SevenNet-0 (machine-learned potential) run on CsMnH₃ in Pm3̄m finished: heat of formation = 0.08 eV per atom
PET-OMat-S (machine-learned potential) run on PdCuSnBi in Pmm2 finished: compression modulus = 78 GPa